Calculated properties

Li3Cs3As2 in R-3m by GGA-PBEsol → K0 16 GPa
PtY2P in Amm2 by GGA-PBEsol → K0 110 GPa
GaAlIn2SbAs3 in Cm by SevenNet-0+D3(BJ) (machine-learned potential) → K0 54 GPa
Al6GaN4As3 in R3m by SevenNet-0 (machine-learned potential) (remark: doubtful: it relaxed to a cell whose proportions differ from the given one's by over 8%) → K0 94 GPa
Cu4ZnGe2 in P4/mmm by GGA-PBEsol → K0 117 GPa
CoNi3Pd2 in P2/m by EAM (force field) → K0 156 GPa
Au2Pd3Sr in P6/mmm by PET-OMat-S (machine-learned potential) → K0 99 GPa
CoZn2MnSe4 in P-42m by GGA-PBEsol (remark: doubtful) → K0 31 GPa
NbB in Pnma by r²SCAN → K0 273 GPa
PbMn2BaGe in Cmcm by MACE-MPA-0 (machine-learned potential) (remark: not the ground state) → K0 43 GPa
delafossite CoPtO2 by GGA-PBEsol → K0 270 GPa
MgCd4SSe4 in Imm2 by PET-OMat-S (machine-learned potential) → K0 46 GPa
Zr4N in Pm-3m by GGA-PBEsol → K0 144 GPa
HfCl2IBr in Pc by PET-OMat-S+D3(BJ) (machine-learned potential) → K0 10 GPa
LiTiRhSi in F-43m by PET-OMAD-S+D3(BJ) (machine-learned potential) → K0 168 GPa
CsCaP in P4/nmm by PET-OMat-S (machine-learned potential) → K0 21 GPa
CsRbCd2Bi2 in P4mm by GGA-PBEsol → K0 18 GPa
PtNb7 in P4/mmm by GGA-PBEsol → K0 202 GPa
W2MoB2 in P4/mbm by SevenNet-0 (machine-learned potential) → K0 298 GPa
Rh3TiY2 in P4/mmm by GGA-PBEsol → K0 139 GPa
MoW2VSi8 in Cmmm by PET-OMat-S (machine-learned potential) → K0 201 GPa
BiNi4In4Sb3 in P-43m by HSE → K0 91 GPa
SrP4 in P21/c by PET-OMAD-S (machine-learned potential) → K0 43 GPa
Zn2Pt4Sc2PrLa in C222 by PET-OMat-S (machine-learned potential) → K0 99 GPa
Li2BaTe2 in I4/mmm by PET-OMat-S+D3(BJ) (machine-learned potential) → K0 33 GPa
HfTiZrNi4Sb4 in I-4 by PET-OMat-S (machine-learned potential) → K0 104 GPa
Ga2InP2As in I-4m2 by PET-OMat-S (machine-learned potential) → K0 64 GPa
Al5N2P3 in Imm2 by GGA-PBEsol → K0 115 GPa
TiCdN2 in R-3m by MACE-MPA-0 (machine-learned potential) → K0 191 GPa
Nb2SrO6 in Pbam by GGA-PBEsol → K0 123 GPa
Nb5As2P3 in P-6m2 by GGA-PBEsol → K0 189 GPa
SrAl2P2 in R-3m by PET-OMat-S (machine-learned potential) → K0 64 GPa